HfO2(-111) (monoclinic, clean surface), surface Hf atom (bonded to 6 O, and to C of the adsorbate; 1.3 Å below the adsorbate-free surface's top heavy atom) beside intact adsorbed hexafluorobutadiene, areal coverage of 0.76 per square nanometer; HSE06 ΔSCF on r²SCAN+rVV10 geometries (remark: its lab check passed, but had no case like this; its calibration, in a metal, may not carry over; at best metastable, as a reacted form is lower; less sure for a transition metal in a compound); Hf 4f7/2 core ionization energy (relative to the vacuum level of the surface with no adsorbate, calibrated using one experimental peak) 21.22 eV